anatase (titanium(IV) oxide), Fe_Ti, μ_tot(q = +2) = 4 μB, μ_tot(q = +1) = 3 μB
functional: DD-r²SCAN
remark: the same atoms are lower as another defect; the spin is unsure; the carrier changes its orbital on the way; the host also self-traps holes; such barriers missed their lab check, and real ones can be far lower
nonradiative hole capture barrier in the Marcus approximation, charge state +1 before capture: 0.01 eV